Q: What does RPBE give for the (11-20) facet of Si3Ge2Sn (space group P3m1, #156) (H-passivated thin film, t = 6.1 Å) (remark: doubtful: it includes the strain energy of another functional's geometry)?
A: The γ (relative to bulk and molecular H2) is 0.030 J/m^2.

Task: estimate the PET-OMAD-S (machine-learned potential) result for the (110) facet of zinc blende SiGe (space group F-43m, #216) (H-passivated thin film, t = 15.7 Å).
Answer: γ (relative to bulk and molecular H2) 0.231 J/m^2

Q: What does SevenNet-0 (machine-learned potential) give for the (010) facet of SnSi2Ge3 (space group Imm2, #44) (H-passivated thin film, t = 12.1 Å)?
A: The γ (relative to bulk and molecular H2) is 0.063 J/m^2.

Q: What does DFT-PBE give for the (001) facet of diamond-cubic germanium (H-passivated thin film, t = 14.4 Å)?
A: The γ (relative to bulk and molecular H2) is 0.572 J/m^2.

Task: estimate the DFT-PBEsol result for the (100) facet of Ge3Si (space group C2/m, #12) (H-passivated thin film, t = 13.0 Å).
Answer: γ (relative to bulk and molecular H2) 0.317 J/m^2

Q: What does DFT-PBEsol give for the (001) facet of diamond cubic silicon (H-passivated thin film, t = 20.4 Å)?
A: The γ (relative to bulk and molecular H2) is 0.498 J/m^2.

Q: What does DFT-PBEsol give for the (10-10) facet of 4H-silicon carbide (H-passivated thin film, t = 5.3 Å)?
A: The γ (relative to bulk and molecular H2) is -0.030 J/m^2.

Task: estimate the PET-OMAD-S (machine-learned potential) result for the (0001) facet of hexagonal diamond tin (H-passivated thin film, t = 11.4 Å).
Answer: γ (relative to bulk and molecular H2) 0.412 J/m^2

Task: estimate the DFT-PBE result for the (100) facet of Ge2Si (space group C2/m, #12) (H-passivated thin film, t = 18.0 Å).
Answer: γ (relative to bulk and molecular H2) 0.262 J/m^2

Q: What does PET-OMAD-S (machine-learned potential) give for the (11-20) facet of Sn2GeSi (space group R3m, #160) (H-passivated thin film, t = 6.5 Å)?
A: The γ (relative to bulk and molecular H2) is 0.352 J/m^2.

Q: What does DFT (r2SCAN) give for the (110) facet of zinc blende tin carbide (H-passivated thin film, t = 8.9 Å) (remark: doubtful: it includes the strain energy of another functional's geometry)?
A: The γ (relative to bulk and molecular H2) is -0.167 J/m^2.

Q: What does PBE+D3(BJ) give for the (100) facet of SnGe2 (tin germanide) (space group C2/m, #12) (H-passivated thin film, t = 6.3 Å) (remark: doubtful: it includes the strain energy of another functional's geometry)?
A: The γ (relative to bulk and molecular H2) is 0.605 J/m^2.

Task: estimate the AM05 result for the (001) surface of GeSi2 (space group C2/c) (12.9 Å film, hydrogen-capped) (remark: doubtful: it includes the strain energy of another functional's geometry).
Answer: γ (relative to bulk and molecular H2) 0.113 J/m^2

Q: What does DFT-PBEsol give for the (111) facet of C (carbon) (space group Fd-3m, #227) (H-passivated thin film, t = 4.1 Å) (remark: doubtful: it includes the strain energy of another functional's geometry)?
A: The γ (relative to bulk and molecular H2) is -0.935 J/m^2.

Task: estimate the DFT-PBEsol result for the (110) facet of zinc blende SnGe (H-passivated thin film, t = 6.5 Å).
Answer: γ (relative to bulk and molecular H2) 0.429 J/m^2